B3LYP-D4/C-PCM with no outer waters run on [BF(OH)₂](aq), trigonal planar, singlet finished: bond length from B to F = 1.351 Å, bond length from B to hydroxide = 1.356 Å
rev-vdW-DF2//r2SCAN+rVV10 run on bare Mo(110), tricarbonyl(cycloheptatriene)molybdenum adsorbed on a full inhibitor layer of butanal (bound by butanal → C4H7O* + ½ H2; 5.9 per nm²), 1.54 nm² cell (remark: not checked against measurements) finished: molecular adsorption energy (negative if bound) = -0.46 eV
rev-vdW-DF2//r2SCAN+rVV10 run on Si(111) with one H on each top Si atom, etch step (*Si)Ge(OH)3 → *Si(OH) + Ge(OH)2(g) (Ge(OH)2 leaving), surface unit cell of 1.15 nm² (remark: not checked against measurements) finished: reaction energy (to the adsorbed products, before desorption) = -0.18 eV
ωB97M-V//ωB97X-D3(BJ) run on gas-phase dissociation AlMe2(NHMe)⁺ → AlMe2 + NHMe⁺ (rearranged) (remark: not checked against measurements) finished: dissociation energy at 0 K = 2.16 eV
B3LYP-D4/C-PCM run on wet-etch step in which HCl in water breaks the Ge-O bond of Ge(OH)₃-OSi(OH)₃ (cluster model of the oxide formed on SiGe), with 3 extra water molecules treated explicitly, 1 mol L⁻¹ preassembled etchant, via an associative pathway (remark: this method missed its lab check) finished: Gibbs energy rise at 25 °C (between the two points that set ωB97M-V's barrier) = 17.3 kJ/mol
RPBE//rev-vdW-DF2 run on surface step Al(C₂H₅)₃Cl* + CoCl* → Al(C₂H₅)₂Cl* + Co(C₂H₅)Cl* on the Al/Co-terminated (110) face of CoAl (remark: the program warned about an electronic state; the path may rise further; the barrier may be far too high, as the path may not begin at the reactant's lowest pose; only an estimate, as no saddle converged; further bonds break past the saddle) finished: activation barrier from the separately adsorbed reactants = 0.67 eV
LDA on r2SCAN+rVV10 geometries run on a shorted capacitor of polar (Pca21) Hf0.5Zr0.5O2 (001) between Mo(110) electrodes, 8 cation planes thick, ordered alloy, bcc Mo strained to fit the film, abrupt single-domain model, polarization counted from cubic fluorite, with 1/2 O added for each outermost cation at its top interface, polarized toward the top interface (remark: not checked against measurements) finished: out-of-plane electric field in the film (negative if it opposes the polarization) = -0.4 MV/cm
transition-state theory on HSE06-D3(BJ)//r2SCAN+rVV10 (no better than guessing on published processes) run on Si(110), with one H on each top Si atom versus amorphous HfO2 with 6.7 OH per nm², initial uptake of MoO2Cl2 after the inhibitor (dimethylamino)trimethylsilane (100 Pa; a layer with a one-molecule gap in each cell wherever it stays), partial pressure of the precursor: 10 Pa (remark: r2SCAN+rVV10 missed its lab check on sticking probabilities; first steps on ideal surfaces, not a film's selectivity; one patch of a glass that a learned potential made; this approach missed its lab check on selectivity) finished: log10 of the uptake rate on H-terminated Si(110) over that on HfO2 (250 °C) = -7.5
r²SCAN run on a-InGaZnO₄, O atom (bonded to 1 In, 1 Ga and 1 Zn; 2.87 Å from the defect) at interstitial H (charge -1; as H on metal; nearest metals Ga at 1.6 Å, Ga at 2.1 Å, Zn at 3.3 Å, In at 3.3 Å and Ga at 3.3 Å) (remark: such values missed their lab check; a learned potential made the glass; usually not the lowest form at this charge) finished: quadrupole coupling C_Q of ¹⁷O = 4.85 MHz, field-gradient asymmetry η = 0.17
rev-vdW-DF2//r2SCAN+rVV10 run on aluminum (111) surface, bare before adsorption, with 21.8 × 10¹⁴ F atoms/cm² adsorbed, reaction F(g) → F(surface), surface unit cell of 0.83 nm² (remark: r2SCAN+rVV10 missed its lab check; a rebuilt layer, which a real surface needn't reach) finished: mean reaction energy (from zero up to this coverage) = -5.74 eV
TASK on r2SCAN geometries run on 3C-SiC:Ga (F-43m, [Ga] = 1.5×10²¹ cm⁻³, 3.12% of C sites), periodically repeated neutral dopants, lattice constants fixed at the undoped r2SCAN values, no SOC (remark: not checked against measurements) finished: shift of the conduction band edge on doping (aligned at the host's cores) = 0.038 eV, spectral weight kept by the conduction band edge = 96 %, share of the conduction band edge on Ga = 3.2 %, spin splitting of the conduction band edge (minority minus majority) = 0.018 eV
r2SCAN on HSE06 geometries run on α-quartz SiO₂, Ir on the Si site (Ir_Si), charge +2, spin 1/2, about C2 symmetry, nucleus: Si with 4 O at 1.58 to 1.74 Å, 3.2 Å from the atom with the most spin, mean of 2 alike finished: net spin on the atom (in its Voronoi cell) = 0.003 electrons